## praseodymium lutetium oxide PrLuO$_3$ (Pnma), (100) face
band alignment (HSE06, as a correction to r²SCAN) results
remark: about 0.3 eV more on a face of like energy; 4f levels left out
barrier for holes from GaAs by HSE06: 1.29 eV
limiting barrier from GaAs by HSE06 at the most stable face: 1.29 eV

## titanium tin oxide Ti$_3$SnO$_8$ (Cmmm), (100) face, against: GaAs
band alignment (HSE06, as a correction to r²SCAN) results
remark: about 0.5 eV more on a face of like energy
barrier for holes from GaAs by HSE06: 2.78 eV